With HSE06, we obtain for the orthorhombic ZnMgS2(110) surface (Pna2_1) (MgS-terminated, with ZnS beneath, from the bulk band edges) an ionisation energy of 6.88 eV.
With HSE06, we obtain for the triclinic Gd3BO3S3(001) surface (P-1) (S-terminated, with S and Gd beneath, from the bulk band edges) an ionisation energy of 6.95 eV.
Calculations on the hexagonal lithium peroxide(10-11) surface (P6_3/mmc) (terminated by a half-occupied layer of Li, with Li and O beneath, from the bulk band edges) with HSE06 yield an ionisation energy of 4.45 eV.
With HSE06, we obtain for the (11-1) surface of Mg3ZnO4 (Cm) (ending in MgZnO2 over Mg2O2, from the bulk band edges) an ionisation energy of 6.92 eV.
Calculations on the inverse spinel nickel aluminum oxide(110) surface (P4_122) (Al-terminated, with 2 O beneath, from the bulk band edges) with r2SCAN+U yield an ionisation energy of 6.05 eV.
Calculations on the cubic SZO(210) surface (SrO-terminated, with ZrO2 beneath, from the bulk band edges) with r2SCAN yield an ionisation energy of 4.30 eV.
Calculations on the huntite-type YSc3B4O12(01-12) surface (terminated by a half-occupied layer of O, with ScBO (out of YScB2O2), a half-occupied layer of O and O beneath, from the bulk band edges) with HSE06 yield an ionisation energy of 7.78 eV.
Calculations on the orthorhombic Ni2Ca3O7(110) surface (Cmc2_1) (terminated by O (out of CaO), with Ca (out of CaO) and O beneath, from the bulk band edges) with HSE06 yield an ionisation energy of 6.75 eV.